DFT results

We ran revTPSS on tetragonal Y$_2$BiC$_2$ (I4/mmm, No. 139) and found that its calculated band gap is 0.00 eV.
When tetragonal YSc$_2$InP (P4/mmm, No. 123) is calculated with HSE06, the calculated band gap is 0.00 eV.